{"compound": "CdPbGeO4", "space_group": "Pmc21", "system": "constrained to the CdSnGeO4 lattice", "method": "r2SCAN", "lowest optical phonon at the zone centre (negative if imaginary) [cm⁻¹]": 59.21}
{"compound": "AuP2", "space_group": "P21/c", "method": "PET-MAD-S 1.6 (machine-learned potential)", "lowest optical phonon at the zone centre (negative if imaginary) [cm⁻¹]": 44.29, "mean lattice thermal conductivity at 300 K [W/(m K)]": 3.340, "mean lattice thermal conductivity at 300 K with a single isotope of each element [W/(m K)]": 3.340}
{"compound": "Nb2PtS4Se2", "space_group": "P3m1", "method": "rVV10", "lowest optical phonon at the zone centre (negative if imaginary) [cm⁻¹]": 22.65}
{"compound": "TaNbV2C3", "space_group": "R3m", "method": "PET-MAD-S 1.6 (machine-learned potential)", "lowest optical phonon at the zone centre (negative if imaginary) [cm⁻¹]": 93.77}